DFT results

At the LAK on r²SCAN geometries level, an O atom (neighbours Ga at 1.86 Å (which has 4 O), Ga at 1.87 Å (3 O), Ga at 1.94 Å (4 O); 3.0 Å from the defect) at an O vacancy (charge +1; the missing O was bonded to 1 Ga and 2 Zn; nearest metals Ga at 1.8 Å, Zn at 2.6 Å, Zn at 2.8 Å, In at 3.0 Å and Ga at 3.7 Å) in InGaZnO4 in a low-density amorphous state at 4.75 g/cm³ (remark: a learned potential made the glass; this form is never the stable one in HSE06) shows a s-orbital spin population in the atom's PAW sphere of 0.005 electrons and a p-electron spin moment of the atom within its PAW sphere of 0.059 electrons.
At the scalar-relativistic PBE0 level, a single gas-phase pair of neutral Mg and Ca atoms (lowest-energy state found, classical scattering from the repulsive branch, as a function of c.m. collision energy) (remark: not checked against measurements) shows a transport cross section at 100 eV of 3.24 Å², a transport cross section at 300 eV of 1.62 Å², a transport cross section at 1000 eV of 0.722 Å² and a transport cross section at 3000 eV of 0.305 Å².
According to ωB97X-D3(BJ), the gas-phase protolysis transition state [TaCl5···(CH3)2NNH2]‡ leading to Ta(CH3N(CH3)NH)Cl4 + HCl (singlet PES) has a H-Cl distance (forming bond) of 1.46 Å and a forming-bond H-Cl Mayer BO of 0.63.
According to RPBE//rev-vdW-DF2, the reaction NH3* + F* → NH2* + HF* on N/Ti-terminated TiN(100) (remark: freeing the products takes more than this barrier; a lower minimum lies just before the saddle; a reactant or product has no intact minimum) has an activation barrier from reactants adsorbed at infinite separation of 1.77 eV.
According to B2GP-PLYP-D3(BJ)//ωB97X-D3(BJ), the gas-phase ion-pair formation e⁻ + Ru(CO)2(PMe3) → Ru(CO)(PMe3)⁻ + CO⁺ + e⁻ (remark: not checked against measurements) has a 0 K thermochemical threshold energy of 15.22 eV.
At the optB88-vdW//r²SCAN+rVV10 level, the reaction HfCl4 → HfCl3* + Cl* on wurtzite CoO(0001) with 5.7 bridging OH per nm² (a model of cobalt's native oxide) (1.40 nm² cell) (remark: r2SCAN+rVV10 missed its lab check on barriers; this method nearly closes the oxide's gap) shows an apparent activation energy relative to the separated reactants of -2.56 eV.
According to rev-vdW-DF2, SiCl2N(CH3)2 surface species on a TaSi2(10-12) slab with silicon termination has a Bader net charge Q_ads of -0.58 e, an adsorption-induced work function shift Δφ for a surface area of 1.53 nm² per adsorbate of -0.26 eV and a highest unscaled harmonic adsorbate frequency ω_max of 3056 cm^-1.
At the r²SCAN on r²SCAN+rVV10 geometries level, a surface Si atom (bonded to 4 Ni and Si, and to Si of the adsorbate; 0.1 Å above the adsorbate-free surface's top heavy atom) beside reacted SiBr4 (split into Br3Si (on Ni and Si) and Br (on Si)) on pristine (010) facet of Pnma NiSi (smallest lattice constant b) (surface coverage 0.89 nm⁻²) (remark: the thin slab distorts; the surface is metastable, as it has a lower form; other products may be lower) shows an initial-state Bader charge of Si (no core hole) of 0.46 e and a final-state Bader charge of Si, including the core-hole charge of -0.67 e.
At the transition-state theory on ωB97M(2)//PBE0-D3(BJ) with Lindemann falloff level, the gas-phase reaction Al(CH3)ClF → AlF + CH3Cl (remark: the same calculation in ωB97M-V missed its lab check on main-group rates; the program warned about an electronic state; a bond opens before this saddle, over an unknown barrier) shows a log10 of the upper limit to the rate constant in s⁻¹ at 300 °C in 100 Pa of N2 of -26.7.
According to rev-vdW-DF2, the reaction Ni(tmeda)(CH3)Cl* → Ni(tmeda)Cl* + CH3* on Al/Ni-terminated NiAl(110) (tmeda: tetramethylethylenediamine) (remark: the saddle has no imaginary mode on a rigid slab) has a length of the breaking Ni-C bond in the transition state of 2.25 Å, a net Bader charge of the adsorbate at the transition state of -1.49 e and a zero-point energy correction to the forward activation energy of -0.07 eV.
According to ωB97M-V//ωB97X-D3(BJ), gaseous Ru(OH)3 (name: trihydroxoruthenium) has a ground-state multiplicity of 2.
According to scalar-relativistic r²SCAN, a single gas-phase pair of neutral Cr and Ni atoms (most stable electronic state found within the spin-unrestricted approach) has a net number of unpaired spins at a separation of 0.6 Å of 4, a net number of unpaired spins at a separation of 0.7 Å of 4, a net number of unpaired spins at a separation of 0.8 Å of 4, a net number of unpaired spins at a separation of 0.9 Å of 4, a net number of unpaired spins at a separation of 1 Å of 2 and a net number of unpaired spins at a separation of 1.1 Å of 2.
At the HSE06+rVV10 on r²SCAN+rVV10 geometries level, one Ti atom on free-standing graphene with a divacancy whose 4 rim atoms are replaced by N (remark: not checked against measurements; leaving the opening costs more) shows an E_b for penetration through the sheet, from the landing site of 0.19 eV.
According to transition-state theory on r²SCAN+rVV10, butylphosphonic acid adsorbed on amorphous TiO2 with 4.1 OH per nm² (1.46 nm² cell, gas at 10 Pa) (remark: not checked against measurements; one patch of a glass that a learned potential made) has a log10 of the equilibrium site occupancy (fraction of sites) by the intact molecule at 250 °C, neglecting reactions of 0.0.
At the r2SCAN meta-GGA level, an O atom (bonded to 2 In and 2 Zn; 2.63 Å from the defect) at an O vacancy holding two H (charge 0; as two H on metals; the missing O was bonded to 4 In; nearest metals In at 2.1 Å, In at 2.2 Å, In at 2.2 Å, In at 2.3 Å and Zn at 3.5 Å) in amorphous oxide of In and Zn in the atomic ratio 1:1 (remark: such values missed their lab check; a learned potential made the glass) shows a ¹⁷O quadrupolar coupling constant C_Q of -1.68 MHz and a quadrupolar asymmetry parameter η_Q of 0.42.
According to HSE06 hybrid DFT, Mo(Be) in bromellite (beryllium oxide) (remark: not converged with the cell's size; less sure for a partly filled d or f shell; the host's gap may be too narrow) has a (-3/-4) level relative to the valence band maximum of 8.74 eV and a (-3/-4) level's depth below the conduction band minimum of 0.82 eV.